Computed values

## FeHF3(HF2) (#9)
r2SCAN+U results
ρ: 2.51 g/cm3
energy relative to the most stable decomposition products: 45 meV atom⁻¹

## EuYON (#123)
r2SCAN results
ρ: 7.36 g/cm3
energy relative to the most stable decomposition products: 12 meV atom⁻¹
cohesive energy: 5.97 eV per atom
Fermi-level density of states: 0.37 per eV per atom